Computed values

At the TASK level, CdBr₃ in C2 shows a hole effective mass (harmonic mean over directions) of 2.238 m₀. At the PBEsol level, GaHg₂LiTe₄ in I4̄ shows a hole effective mass (harmonic mean over directions) of 0.169 m₀. According to HSE06+D3, CH₃N₃O₂Se in P1̄ (remark: doubtful) has a hole effective mass (harmonic mean over directions) of 3.711 m₀. According to r2SCAN+D3(BJ), C₂₂H₁₈O₂ in P1̄ (at 0.5 GPa) (remark: doubtful) has a hole effective mass (harmonic mean over directions) of 3.776 m₀. At the r2SCAN level, β-tridymite silica (+1.2% shear, axes [11̄00] and [0001]) (remark: doubtful) shows a hole effective mass (harmonic mean over directions) of 1.471 m₀. According to PBEsol, Sn₂Cu₄Ba₂SeS₅Te₂ in P1 has a hole effective mass (harmonic mean over directions) of 0.702 m₀. At the HSE06+D3 level, C7H9NO2S in P1 (remark: doubtful) shows a hole effective mass (harmonic mean over directions) of 4.246 m₀. At the PBEsol level, Cs2Ca2H2Cl3F in Cmcm shows a hole effective mass (harmonic mean over directions) of 1.505 m₀, a Voigt–Reuss–Hill shear modulus of 18.04 GPa, a Young's modulus E in the Hill approximation of 44.91 GPa, a frequency of the highest optical mode at Γ in the computed cell of 1240 cm^-1, an E − E(Fmmm ordering) of -0.168 meV/atom and a Poisson's ratio νH in the Hill approximation of 0.244. At the r2SCAN level, Ag₃Rb₂KO₆ in C2/m (C2/m configuration, 67% heteroatomic pairs) (remark: doubtful) shows a hole effective mass (harmonic mean over directions) of 1.691 m₀. According to LDA, Sr₅Ge₃O₈ in I4mm has a hole effective mass (harmonic mean over directions) of 1.204 m₀. At the mBEEF level, Lu₂CCl₂ in P3̄m1 (with the lattice vectors of Sc₂CCl₂) shows a hole effective mass (harmonic mean over directions) of 1.014 m₀. According to mTASK, MgGa2Se2S2 in C2 (remark: doubtful) has a hole effective mass (harmonic mean over directions) of 0.752 m₀. According to AM05, CuLaO₂ in P6₃/mmc (remark: doubtful) has a hole effective mass (harmonic mean over directions) of 1.943 m₀. According to PBEsol, Pb2ZrO2Se2 in I4/mmm (+2% uniaxial strain along [110]) has a hole effective mass (harmonic mean over directions) of 0.267 m₀, a ΔE vs. the undeformed cell of 5.018 meV/atom and a stress along the uniaxial loading direction (positive for tension) of 3.969 GPa. At the PBEsol level, PbGaBO4 in Pnma shows a hole effective mass (harmonic mean over directions) of 2.795 m₀. According to r2SCAN, Sr4SiGeO8 in Cmmm (remark: doubtful) has a hole effective mass (harmonic mean over directions) of 1.427 m₀. At the r2SCAN+D3(BJ) level, C₁₈H₄F₄N₄Te₄ in P1̄ shows a hole effective mass (harmonic mean over directions) of 2.019 m₀. At the LDA level, 4H-GeC in P63mc (-4.5% uniaxial strain along [0001], other dimensions held) shows a hole effective mass (harmonic mean over directions) of 0.410 m₀. According to PBEsol, AgH₂PO₄ in Fdd2 (remark: doubtful) has a hole effective mass (harmonic mean over directions) of 3.559 m₀. According to r2SCAN, Hf₂SrBaO₆ in Fm3̄m (remark: doubtful) has a hole effective mass (harmonic mean over directions) of 1.293 m₀. At the HSE06+D3 level, C4F6 in R-3m (remark: doubtful) shows a hole effective mass (harmonic mean over directions) of 8.843 m₀. According to MN15-L, Cs2AgIrCl6 in Fm-3m has a hole effective mass (harmonic mean over directions) of 2.687 m₀. At the PBEsol level, LiSb₃O₄Br₂ in Amm2 shows a hole effective mass (harmonic mean over directions) of 0.791 m₀, a Voigt–Reuss–Hill shear modulus of 28.76 GPa, a Young's modulus E in the Hill approximation of 72.89 GPa, a Poisson's ratio νH in the Hill approximation of 0.267 and a polycrystalline longitudinal sound velocity of 3.960 km/s. At the r2SCAN level, Sc₂CdSiO₆ in R3 (with the lattice vectors of CdIn₂SiO₆) (remark: doubtful) shows a hole effective mass (harmonic mean over directions) of 3.642 m₀. At the HSE06 level, Cr₂SrKRbO₈ in R3m (+4.5% (0001) biaxial strain, out-of-plane dimension fixed) (remark: doubtful) shows a hole effective mass (harmonic mean over directions) of 3.635 m₀. At the r2SCAN-L level, Zn3Al3Si2TaO14 in P321 (remark: doubtful) shows a hole effective mass (harmonic mean over directions) of 5.613 m₀. At the MS-PBEl level, InMn₂CuTe₄ in I4̄2m shows a hole effective mass (harmonic mean over directions) of 0.495 m₀ and a highest spin magnetic moment among all atomic sites of 4.334 μ_B. At the r2SCAN level, SrBa₃Ge₂O₆ in P3̄m1 (biaxially strained by -1% in the (101̄0) plane) shows a hole effective mass (harmonic mean over directions) of 1.100 m₀, a ΔE vs. the undeformed cell of 1.166 meV/atom and a mean in-plane normal stress in the tension-positive convention of -0.989 GPa. According to PBEsol, TlHBr₂ in I4/mcm (+3% shear, axes [110] and [001]) has a hole effective mass (harmonic mean over directions) of 0.518 m₀, a ΔE vs. the undeformed cell of 0.510 meV/atom and a tangential stress of 0.203 GPa. At the PBEsol level, ScAuSe₂ in P3m1 (with the lattice vectors of AgScSe₂) shows a hole effective mass (harmonic mean over directions) of 0.261 m₀. At the rev-vdW-DF2 level, C₂H₇N₃O₂ in P1̄ (at 1 GPa) (remark: doubtful) shows a hole effective mass (harmonic mean over directions) of 3.264 m₀. According to PBEsol, cadmium aluminum selenide in I4̄ (with the lattice vectors of CdAl₂S₄) has a hole effective mass (harmonic mean over directions) of 0.321 m₀.